First-principles data

tetragonal MgCaS2 in P4/mmm
functional: GW (G0W0@PBE)
calculated band-gap energy: 3.48 eV

double perovskite Ba2MgWO6 in Fm-3m
functional: GLLB-SC
calculated band-gap energy: 5.06 eV

rock salt RbBr
functional: HSE06
calculated band-gap energy: 5.52 eV
measured: band gap 7.7 eV (single crystal)

trigonal AlYScN3 in P3m1
functional: GW (G0W0@PBE)
calculated band-gap energy: 1.03 eV